Relaxed structures from a DFT study of the aqueous equilibrium [Ca(C3H2O4)(H2O)7] ⇌ [Ca(C3H2O4)(OH)(H2O)5]⁻ + H2O + H⁺; ligand, in any protonation state: malonate

They can include metastable forms and fragments. Learned potentials proposed many of the starting structures.

A dissolved species (3 C, 1 Ca, 13 H and 10 O atoms, charge -1, singlet), relaxed in B3LYP-D4 in a continuum of water:
27
pbc="F F F"
Ca 0.861 0.389 0.494
O -1.41 -0.199 0.706
C -2.3 0.174 -0.117
O -2.667 1.371 -0.255
C -2.955 -0.892 -1.001
C -2.177 -2.208 -1.015
O -1.031 -2.196 -1.585
O -2.675 -3.219 -0.472
H -3.979 -1.053 -0.631
H -3.028 -0.49 -2.022
O 3.019 0.27 1.541
O -0.297 2.532 0.474
O 0.271 0.114 -1.847
O 0.98 -2.034 0.299
O 2.722 1.734 -0.531
O 0.909 0.476 2.986
H 0.803 1.314 3.462
H 3.585 -0.514 1.557
H 2.794 2.687 -0.371
H 0.316 -2.309 -0.378
H -0.04 3.233 -0.143
H -0.237 -0.744 -1.915
H 3.146 1.278 0.264
H 0.943 0.087 -2.543
H -1.231 2.291 0.236
H 1.882 0.41 2.732
H 1.797 -2.503 0.076

A dissolved species (3 C, 1 Ca, 11 H and 9 O atoms, charge -1, singlet), relaxed in B3LYP-D4 in a continuum of water:
24
pbc="F F F"
Ca -0.867 1.18 -0.051
O 1.255 0.616 0.797
C 2.058 -0.119 0.143
O 2.601 0.229 -0.939
C 2.373 -1.508 0.702
C 1.285 -2.021 1.646
O 0.145 -2.279 1.125
O 1.542 -2.158 2.863
H 2.496 -2.204 -0.141
H 3.338 -1.444 1.23
O -1.643 -0.296 1.719
O 0.617 1.861 -1.862
O -0.688 -1.061 -1.103
O -2.822 1.203 -1.437
O -1.354 3.081 0.861
H -1.109 -1.127 1.667
H -2.564 -0.579 1.822
H 1.449 1.352 -1.67
H 0.413 1.696 -2.794
H -0.087 -1.162 -1.856
H -0.317 -1.642 -0.382
H -3.107 0.516 -2.059
H -3.467 1.922 -1.523
H -1.55 3.943 1.243

A dissolved species (3 C, 1 Ca, 13 H and 10 O atoms, charge -1, singlet), relaxed in B3LYP-D4 in a continuum of water:
27
pbc="F F F"
Ca 0.834 0.388 0.459
O -1.419 -0.182 0.813
C -2.359 -0.002 -0.022
O -2.729 1.13 -0.427
C -3.021 -1.263 -0.587
C -1.915 -2.124 -1.21
O -1.435 -3.075 -0.532
O -1.489 -1.774 -2.35
H -3.499 -1.806 0.241
H -3.771 -0.991 -1.339
O 3.002 0.235 1.468
O -0.402 2.466 0.08
O 0.575 -0.037 -1.902
O 0.92 -2.037 0.504
O 2.687 1.861 -0.47
O 0.977 0.902 2.893
H 0.978 1.81 3.231
H 3.565 -0.548 1.532
H 3.122 1.331 0.271
H 0.138 -2.508 0.13
H -0.164 3.065 -0.643
H -0.157 -0.651 -2.16
H 2.749 2.792 -0.208
H 0.513 0.713 -2.512
H -1.325 2.154 -0.117
H 1.93 0.684 2.653
H 1.696 -2.534 0.205

A dissolved species (3 C, 1 Ca, 11 H and 9 O atoms, charge -1, singlet), relaxed in B3LYP-D4 in a continuum of water:
24
pbc="F F F"
Ca -0.764 1.217 -0.159
O 1.321 0.555 0.7
C 2.079 -0.262 0.09
O 2.657 0.001 -0.997
C 2.286 -1.645 0.712
C 1.189 -2.008 1.712
O 0.02 -2.217 1.235
O 1.466 -2.074 2.931
H 2.316 -2.389 -0.099
H 3.271 -1.646 1.205
O -1.706 -0.124 1.648
O 0.775 1.737 -1.984
O -0.688 -1.077 -1.074
O -2.692 1.267 -1.58
O -1.181 3.162 0.693
H -1.753 0.22 2.553
H -1.159 -0.947 1.702
H 1.57 1.182 -1.774
H 0.556 1.544 -2.908
H -0.424 -1.653 -0.304
H -1.482 -1.484 -1.45
H -3.314 2.005 -1.675
H -3.008 0.575 -2.18
H -1.332 4.061 1.003

A dissolved species with 12 outer waters (3 C, 1 Ca, 35 H and 21 O atoms, charge -1, singlet), relaxed in B3LYP-D4 in a continuum of water:
60
pbc="F F F"
Ca 0.078 0.523 -0.233
O 2.21 0.326 0.624
C 3.208 -0.229 0.075
O 3.698 0.15 -1.024
C 3.78 -1.453 0.789
C 2.684 -2.526 0.822
O 2.388 -3.08 -0.272
O 2.103 -2.766 1.921
H 4.657 -1.836 0.254
H 4.06 -1.166 1.812
O -1.05 -0.712 1.458
O 1.429 1.31 -2.149
O 0.435 -1.594 -1.447
O -1.796 0.606 -1.787
O -0.377 2.593 0.6
H -0.928 -1.691 1.5
H -2.033 -0.566 1.518
H 2.336 1.005 -1.905
H 1.152 0.785 -2.931
H 0.521 -1.447 -2.407
H 1.196 -2.155 -1.159
H -2.503 -0.069 -1.627
H -2.227 1.481 -1.744
H 0.33 3.253 0.619
O -0.103 -0.233 -3.872
H -0.344 -0.142 -4.806
H -0.864 0.11 -3.354
O -1.658 2.537 2.871
H -1.099 2.588 2.024
H -1.51 3.377 3.328
O -3.727 -0.37 1.395
H -3.849 0.608 1.307
H -3.811 -0.723 0.481
O 5.521 -1.349 -2.392
H 5.859 -0.757 -3.08
H 4.872 -0.801 -1.884
O -0.51 -3.407 1.654
H -0.816 -3.784 2.493
H 0.475 -3.291 1.75
O -3.543 -1.389 -1.177
H -4.251 -1.681 -1.771
H -2.924 -2.165 -1.073
O -0.181 3.545 -2.923
H 0.46 2.869 -2.628
H -0.944 3.429 -2.321
O -3.897 2.369 1.267
H -3.487 2.655 0.423
H -3.172 2.501 1.927
O -1.664 -3.299 -0.906
H -1.411 -3.477 0.025
H -0.927 -2.72 -1.212
O 0.949 -0.767 3.507
H 1.472 -1.426 2.997
H 0.17 -0.607 2.936
O -2.316 3.26 -0.954
H -1.534 3.104 -0.305
H -2.513 4.208 -0.935
O 2.187 1.688 3.689
H 1.758 0.8 3.627
H 1.98 1.997 4.583

A dissolved species with 12 outer waters (3 C, 1 Ca, 37 H and 22 O atoms, charge -1, singlet), relaxed in B3LYP-D4 in a continuum of water:
63
pbc="F F F"
Ca 0.831 0.791 0.666
O -1.386 -0.08 0.674
C -2.38 0.294 -0.024
O -2.807 1.478 -0.038
C -3.066 -0.763 -0.878
C -2.071 -1.597 -1.682
O -1.13 -1.002 -2.276
O -2.238 -2.852 -1.739
H -3.651 -1.417 -0.215
H -3.762 -0.284 -1.582
O 2.706 -0.203 1.618
O -0.647 2.835 0.922
O 0.166 1.338 -1.774
O 1.257 -1.185 -0.847
O 2.404 2.524 0.187
O 0.445 0.87 3.086
H -0.064 1.64 3.421
H 3.461 -0.452 1.069
H 2.299 3.225 -0.508
H 0.468 -1.345 -1.407
H -0.54 3.642 0.373
H -0.382 0.552 -2.022
H 3.354 2.349 0.251
H 0.998 1.218 -2.279
H -1.511 2.444 0.626
H 1.298 0.875 3.577
H 1.539 -2.072 -0.519
O -0.814 -4.395 0.191
H -1.238 -3.896 -0.535
H 0.15 -4.238 0.084
O 2.684 0.378 -2.644
H 2.328 -0.319 -2.045
H 2.751 -0.047 -3.512
O 1.996 4.455 -1.663
H 1.975 4.079 -2.556
H 1.059 4.704 -1.467
O 1.865 -3.649 0.2
H 1.918 -3.312 1.14
H 2.682 -4.142 0.032
O 1.712 -2.451 2.58
H 0.735 -2.356 2.507
H 2.091 -1.578 2.236
O 3.084 0.767 3.958
H 3.06 0.35 3.021
H 3.273 0.034 4.562
O -4.226 -4.176 -0.379
H -3.748 -4.631 0.33
H -3.527 -3.671 -0.86
O -1.956 3.038 -2.27
H -2.484 2.592 -1.576
H -1.128 2.504 -2.261
O -1.076 -2.399 2.129
H -1.241 -1.603 1.573
H -1.047 -3.144 1.485
O -1.05 3.169 3.587
H -0.51 3.894 3.938
H -0.931 3.209 2.605
O -0.386 -4.092 -3.386
H -1.041 -3.621 -2.817
H 0.234 -3.399 -3.658
O -0.584 4.937 -0.919
H -1.006 5.803 -0.816
H -1.197 4.383 -1.471

A dissolved species with 12 outer waters (3 C, 1 Ca, 39 H and 23 O atoms, charge -1, singlet), relaxed in B3LYP-D4 in a continuum of water:
66
pbc="F F F"
Ca 0.592 0.356 -0.403
O 1.028 1.507 1.666
C 1.718 1.057 2.617
O 2.969 0.853 2.544
C 1.025 0.723 3.939
C -0.48 0.534 3.78
O -0.87 -0.547 3.221
O -1.251 1.434 4.189
H 1.478 -0.19 4.349
H 1.235 1.547 4.638
O -0.58 2.277 -0.994
O 2.994 0.013 -0.102
O 0.744 -1.59 1.307
O -2.025 1.355 -2.996
O -1.655 -0.087 0.537
O 0.352 -1.579 -1.779
O 1.597 1.122 -2.614
H -1.227 2.606 -0.355
H 3.624 0.338 -0.78
H 3.249 0.402 0.763
H 0.217 -1.315 2.099
H 1.632 -1.822 1.663
H -1.473 1.733 -2.233
H -1.367 1.068 -3.661
H -1.559 -0.326 1.481
H -2.205 0.736 0.554
H -0.048 -2.348 -1.314
H 0.214 -1.754 -2.735
H 1.502 2.106 -2.598
H 1.083 0.839 -3.409
O -2.663 -3.035 -3.306
H -2.508 -3.789 -2.717
H -2.814 -2.259 -2.699
O 0.002 0.397 -4.732
H 0.199 0.671 -5.64
H -0.113 -0.584 -4.754
O 1.063 3.789 -2.213
H 0.613 4.211 -2.96
H 0.327 3.296 -1.688
O 4.283 0.721 -2.463
H 3.33 0.894 -2.666
H 4.719 1.582 -2.545
O 4.46 0.72 4.855
H 3.923 0.764 4.028
H 5.352 0.978 4.582
O -3.192 2.161 0.78
H -3.514 1.936 1.694
H -3.981 2.14 0.217
O -3.818 1.412 3.314
H -2.892 1.454 3.673
H -3.963 0.444 3.249
O -3.085 -0.847 -1.783
H -2.624 -0.817 -0.921
H -2.718 -0.06 -2.267
O -0.326 -2.258 -4.39
H 0.136 -2.986 -4.832
H -1.199 -2.62 -4.075
O -3.483 -1.397 3.316
H -2.532 -1.118 3.307
H -3.617 -1.84 2.465
O 3.207 -1.979 2.557
H 3.931 -2.239 1.967
H 3.291 -1.005 2.639
O -0.61 -3.513 -0.052
H -0.145 -2.894 0.567
H -1.554 -3.374 0.12
